At the rev-vdW-DF2 level, 3-layer WSe2 with AbA BcB CaC stacking (stacking order: bottom → top, anions: uppercase) (remark: not checked against measurements) shows a ΔV (electrostatic potential averaged over atomic sites, layer 2 − layer 1, counted from the bottom) of -42.7 mV and a ΔV (electrostatic potential averaged over atomic sites, layer 3 − layer 2, counted from the bottom) of -62.0 mV.
At the RPBE//rev-vdW-DF2 level, SiCl3 adsorbed on Si-terminated ZrSi2(021) (axes c < a < b) (remark: the same calculation in rev-vdW-DF2 missed its lab check) shows a formation energy (gas-phase references: HCl, SiH4, H2) of -2.37 eV.
At the LAK on r2SCAN geometries level, a Ga atom (bonded to 5 O; 2.90 Å from the defect) at an O vacancy holding two H (charge +2; as one H on metal and a hydroxyl; the missing O was bonded to 2 In and 2 Zn; nearest metals In at 2.0 Å, In at 2.2 Å, Zn at 2.2 Å, Zn at 2.3 Å and Ga at 3.4 Å) in InGaZnO4 in a low-density amorphous state at 5.24 g/cm³ (remark: such values missed their lab check; a learned potential made the glass) shows a gallium-71 quadrupolar coupling C_Q of -17.4 MHz.
At the HSE06 on r2SCAN geometries level, interstitial Mg at the threading mixed (a+c) dislocation in GaN in P63mc (Burgers vector 1/3⟨11-23⟩, line along [0001], glide plane (1-100), lowest core structure found, one defect per 10.4 Å of line) (remark: the same calculation in r2SCAN missed its lab check in Si; the core shifts or is rebuilt, so it depends on the defects' spacing; may not be converged with the cell's size) shows a defect–dislocation binding energy at midgap E_F, q = 0 at the core and q = +2 in the bulk, positive for attraction of 3.85 eV and a defect–dislocation interaction energy at defect charge q = +2, with attraction counted as positive of 3.60 eV.
According to PBEsol on HSE06 geometries, N on O's site next to interstitial H in monoclinic ZrO2 in P21/c (charge +1, spin 1/2, on the O site with 3 Zr at a mean 2.09 Å, about C1 symmetry, nucleus: Zr with 6 O at 2.10 to 2.22 Å, 1 N at 2.22 Å and 1 H at 2.38 Å, 2.22 Å from the atom with the most spin) (remark: this charge is never the stable one) has a spin density integrated over the atom's Voronoi cell of -0.002 electrons.
At the rev-vdW-DF2//PBE0-D3(BJ) level, the gas-phase reaction RhCl(CO)2 → RhCl(CO) + CO (remark: not checked against measurements; spin-orbit coupling is treated only roughly) shows a 298 K enthalpy of reaction of 259.4 kJ mol⁻¹.
At the DFT (r2SCAN) level, the hydrogen-calcium pair (H_i–Ca_Hf) in m-hafnia (defect charge -1, C1 point symmetry) shows a H-O bond distance at the defect site of 0.992 angstrom, a H...O separation between the hydrogen of the defect and the closest acceptor it points towards of 1.74 angstrom and a net spin magnetic moment of 0 μB.
According to HSE06 on r2SCAN+rVV10 geometries, Ge-substituted Pca2₁ ZrO2, 6.25% of cation sites (epitaxially strained to the (001) plane of the polar phase at 0% biaxial strain, in its own lowest-energy orientation, single Zr30Ge2O64 SQS) (remark: not checked against measurements) has a ΔE relative to the polar Pca2_1 film of 0.0 meV per formula unit.
At the DFT (r2SCAN) level, the twin boundary on (31-42) in hcp Ru shows a radius of the largest interstitial hole, to the nearest nucleus of 2.17 angstrom.
At the LAK on r2SCAN geometries level, an O atom (neighbours Ga at 1.81 Å (which has 5 O), Ga at 1.81 Å (4 O), Ga at 2.28 Å (4 O); 4.45 Å from the defect) at an O vacancy holding one H (charge 0; as H on metal; the missing O was bonded to 3 Ga; nearest metals Ga at 1.8 Å, Ga at 1.9 Å, Ga at 2.3 Å, Ga at 2.9 Å and Ga at 3.3 Å) in amorphous Ga-Zn-O with Ga:Zn = 5:1 (remark: not checked against measurements; a learned potential made the glass; this form is never the stable one in HSE06) shows a ¹⁷O Fermi contact term of -40.1 MHz, a principal ¹⁷O hyperfine coupling constant of smallest magnitude of -32.1 MHz, an intermediate-magnitude principal component of the oxygen-17 hyperfine interaction of -32.4 MHz and a largest-magnitude principal value of the ¹⁷O hyperfine tensor of -55.9 MHz.
At the B2GP-PLYP-D3(BJ)//ωB97X-D3(BJ) level, gaseous c-C5F10 (name: decafluorocyclopentane) (remark: not checked against measurements) shows a vertical photodetachment energy of the anion of 1.77 eV.
According to hybrid DFT (HSE06), wurtzite AlN with 6.25% Zn and 2.08% W on the cation sublattice (fully relaxed, single Al44Zn3WN48 SQS) has a c-axis longitudinal acoustic velocity with piezoelectric stiffening of 10.08 km s⁻¹.
At the r2SCAN+rVV10//rev-vdW-DF2 level, the reaction Mo(CH2CHCH2)Cp(CO)2(g) + 4 HCHO(g) → Mo(s) + 4 C2H2(g) + 6 CO(g) + 5 H2(g) (remark: this method missed its lab check, putting depositions too far uphill) shows a reaction energy (electronic) of 13.52 eV, a Gibbs free energy change at 200 °C for gaseous reactants and products each at 1 bar of 5.31 eV, a Gibbs free energy change at 300 °C for gaseous reactants and products each at 1 bar of 3.88 eV and a Gibbs free energy change at 400 °C for gaseous reactants and products each at 1 bar of 2.45 eV.
According to rev-vdW-DF2, an ordered monolayer of the alkene C8H8 (Si-H* + R-CH=CH2 → Si-CH2CH2R*, R = phenyl) on H-terminated Si(111) (one H per surface Si atom) (grafting density 3.13 molecules/nm², 2 per simulation cell) has a mean molecule–substrate bond count of 1 per molecule and an average C–Si bond length (molecule–surface) of 1.91 angstrom.
According to rev-vdW-DF2, SiHCl2 adsorbed on the Si-precovered (2.6 nm⁻²), Ni/Si-terminated (111) surface of NiSi (supercell area of 1.16 nm²) (remark: this method missed its lab check on clean surfaces) has a formation energy (gas-phase references: HCl, SiH4, H2) of -2.34 eV and a ΔE_ads relative to the clean surface (positive = weaker adsorption) of 0.31 eV.
At the PBEsol + defect scattering theory level, a platinum-on-vanadium substitution (Pt_V) in vanadium disilicide (VSi2) in P6_222 (remark: not checked against measurements; only the initial slope, as a whole at.% may add far less) shows an orientationally averaged specific residual resistivity (dilute limit) of 67.3 μΩ cm per at.%.
According to binary-encounter-Bethe (BEB) theory on Hartree-Fock orbitals with an ωB97M-V threshold, gaseous HfCl3(OtBu) (name: (tert-butoxo)trichlorohafnium) (remark: not checked against measurements; Hartree-Fock's electronic state may differ from DFT's) has a total electron impact ionisation cross-section at 100 eV of 23.6 Å², a total electron impact ionisation cross-section at 200 eV of 18.8 Å², a total electron impact ionisation cross-section at 500 eV of 11.0 Å² and a total electron impact ionisation cross-section at 1000 eV of 6.68 Å².
At the rev-vdW-DF2 level, HF on the (211) surface of iridium precovered with 3.7 nitrogen atoms per nm² (supercell area of 1.09 nm²) shows a Bader charge on the adsorbate (net) of -0.03 e, a Δφ on adsorption of 0.08 eV and a highest harmonic wavenumber of the adsorbate of 3489 cm⁻¹.
At the ωB97M-V/SMD//B3LYP-D4 with no outer waters level, aqueous [Ru(NH3)3(OH)(H2O)2]²⁺ (octahedral, doublet) shows an intrinsic atomic orbital (IAO) charge of the Ru atom of 1.25 e, a mean IAO charge per ammine ligand of 0.29 e, an IAO charge on the hydroxide ligand of -0.47 e, a ⟨q_IAO⟩ of the H₂O ligands of 0.18 e, an IAO charge on the most positive H of 0.445 e and a spin population at the Ru center of 0.88.
According to transition-state theory on ωB97M-V//r2SCAN+rVV10, bis(cyclopentadienyl)dihydridomolybdenum adsorbed on a full inhibitor layer of (dimethylamino)trimethylsilane (bound by SiMe3(NMe2) + H* → SiC3H9* + C2H7N; 2.7 per nm²), less one molecule per cell, on a-Al2O3 slab with 7.2 surface OH per nm² (10 Pa gas pressure, 1.11 nm² cell) (remark: not checked against measurements; one patch of a glass that a learned potential made; the slab has a lower form; with estimated vibrations) has a log10 of the equilibrium site occupancy (fraction of sites) by the intact molecule at 250 °C, neglecting reactions of -4.3.
At the DD-PBE0 on HSE06 geometries level, Fe on Si's site in Si2N2O in Cmc21 (charge +1, spin 3/2, about C1 symmetry, nucleus: Si with 1 O at 1.61 Å and 3 N at 1.71 to 1.76 Å, 3.14 Å from the atom with the most spin) (remark: the ground state is unsure) shows a spin density integrated over the atom's Voronoi cell of 0.018 electrons.
At the harmonic transition-state theory on optB88-vdW//rev-vdW-DF2 level, the reaction Ni(iPr-dad)2* + O* → Ni(CH3CH(CH3)NCHCHNC(CH3)CH3)(iPr-dad)* + OH* on Ni(111) (iPr-dad: 1,4-diisopropyl-1,4-diazabutadiene) (remark: the same calculation in rev-vdW-DF2 missed its lab check on barriers; a lower minimum lies just before the saddle) shows a log10 of the forward rate constant in site⁻¹ s⁻¹ at 200 °C and unit coverages of 9.6, a log10 of the forward rate constant in site⁻¹ s⁻¹ at 300 °C and unit coverages of 9.9 and a log10 of the forward rate constant in site⁻¹ s⁻¹ at 400 °C and unit coverages of 10.1.
At the DFT (r2SCAN) level, CaMgPb in Pnma (structure optimized with r2SCAN, axes chosen so that c > a > b) (remark: its Fermi surface is small, so slight doping could change this greatly) shows an areal ballistic conductance for transport normal to the (001) plane of 0.0111 ×10¹⁵ S/m², an areal ballistic conductance for transport normal to the (100) plane of 0.0106 ×10¹⁵ S/m², an areal ballistic conductance for transport normal to the (010) plane of 0.00899 ×10¹⁵ S/m², an areal ballistic conductance for transport normal to the (110) plane of 0.0102 ×10¹⁵ S/m², an areal ballistic conductance for transport normal to the (101) plane of 0.0120 ×10¹⁵ S/m² and an areal ballistic conductance for transport normal to the (011) plane of 0.00930 ×10¹⁵ S/m².
According to PBEsol + Boltzmann transport, C54 TiSi2(001) with a flat, clean surface (primitive surface cell, with a the shortest axis and c the longest) (remark: the same calculation in r2SCAN missed its lab check on pure metals; the bare face reconstructs in a wider cell) has a degree of diffuse electron scattering, 1 - p (0 when purely specular) of 0.096, a thickness-normalized surface resistivity contribution, Δρ·t per surface, thick film, current-direction average of 1.59 μΩ cm nm, a (ρ_film − ρ_0)·t/2 for a thick film with two identical surfaces, j ∥ [100] of 1.07 μΩ cm nm, a (ρ_film − ρ_0)·t/2 for a thick film with two identical surfaces, j ∥ [010] of 2.11 μΩ cm nm, a 1 - p, unrelaxed (0 for a specular surface) of 0.085 and a slope of film resistivity versus inverse thickness per surface, thick-film limit, if surface scattering were fully diffuse of 16.49 μΩ cm nm.